Within PBE, a (110)-oriented film of IrCuAl2 (≈8 Å thick, Al → Pt substitution at the outermost Al sites) is found to have a WF of 5.10 eV.
Within r2SCAN, a (001)-oriented orthorhombic TiNiGe surface [Pnma] (d_slab = 10.5 Å) is found to have a WF of 3.91 eV.
A (11-20)-oriented film of antimony (≈11 Å thick, Sb → Bi substitution at the outermost Sb sites) was studied in PBE, where its WF equals 3.98 eV.
a (110)-oriented orthorhombic TiGeSi surface [F222] (d_slab = 8.4 Å) was studied in PBEsol, where its WF equals 4.06 eV.
Within r2SCAN, a (110)-oriented orthorhombic TiTaSi4 surface [F222] (d_slab = 8.3 Å) is found to have a WF of 4.19 eV.
Within PBE, a (001)-oriented orthorhombic V2Cl surface [C222] (d_slab = 23.0 Å) is found to have a WF of 4.52 eV.
Within PBEsol, v_{Y}^0 (site 1 of 2) in a sheet of Y2C2IBr (24-atom supercell) (remark: doubtful) is found to have a WF of 4.30 eV.
a (110)-oriented tetragonal MnNiO2 surface [P4/mmm] (d_slab = 4.4 Å) was studied in PBE (remark: not the ground state), where its WF equals 3.96 eV.
a (100)-oriented tetragonal HfCoNiSi2 surface [I-4m2] (d_slab = 3.7 Å) was studied in AM05 (remark: doubtful: the cells may differ in a second way, such as a distortion that only some of them made, so their differences needn't come from the stated change), where its WF equals 4.15 eV.
Within LDA, the (110) surface of CoAl7 [P2/m] (9.6 Å film) is found to have a WF of 4.19 eV.
A 2D slab of orthorhombic ZrMoS4 [Pmmn] (1L) was studied in LDA, where its WF equals 6.36 eV.
Within PBEsol, a (10-10)-oriented hexagonal Cu3Sn surface [P63/mmc] (d_slab = 9.7 Å) is found to have a WF of 4.41 eV.
Within PBEsol, a (10-10)-oriented trigonal AuCu3Sn4 surface [P-3m1] (d_slab = 3.7 Å) is found to have a WF of 4.36 eV.
Within PBE, a 2D slab of monoclinic NbWS4 [Pm] (2L) is found to have a WF of 5.77 eV.
Within PBE, a (010)-oriented orthorhombic AgCuAl surface [Imm2] (d_slab = 4.8 Å) is found to have a WF of 3.94 eV.
Within BLYP, a (001)-oriented B1 lanthanum monoselenide surface (d_slab = 18.3 Å) is found to have a WF of 1.93 eV.
Within PBEsol, a (010) film of Sc2Pt3Si2 (about 9 Å thick, with Zr for the outermost Sc) is found to have a WF of 4.11 eV.
The (001) surface of YP [Fm-3m] (11.2 Å film) was studied in LDA, where its WF equals 4.26 eV.
Within PBEsol, a (100)-oriented monoclinic RuIr6 surface [C2/m] (d_slab = 8.5 Å) is found to have a WF of 5.21 eV.
Within PBE, a (001)-oriented orthorhombic AuCuSn2 surface [Pnnm] (d_slab = 6.5 Å) is found to have a WF of 4.44 eV.
Experiment gives VN (Fm-3m) a work function of 3.56 eV. Within PBE, a (11-20)-oriented WC-type vanadium nitride surface (d_slab = 5.5 Å) is found to have a WF of 4.08 eV.
Within PBE, the (010) surface of TaNbAsP [Imm2] (5.1 Å film) is found to have a WF of 4.43 eV.
The (110) surface of IrO2 [Pa-3] (6.9 Å film) was studied in PBEsol, where its WF equals 5.29 eV.
Within r²SCAN+rVV10, a sheet of HfSeTe [P3m1] (3 layers) (remark: doubtful) is found to have a WF of 4.92 eV.